Computed values

r2SCAN meta-GGA gives Al<sub>28</sub>SiC<sub>20</sub> (space group R3) a calculated density of 2.92 g cm⁻³ and a cohesive energy E<sub>c</sub> of 5.38 eV per atom.

r2SCAN+rVV10 predicts that Sc2S3 (space group P21/m) has a calculated density of 2.95 g cm⁻³, a formation energy with respect to competing phases of 42 meV/atom and a cohesive energy E<sub>c</sub> of 5.70 eV per atom. As measured, Sc2S3 (Fddd) has a density of 2.91 g/cm³ and a cohesive energy of 5.71 eV per atom (heats of formation).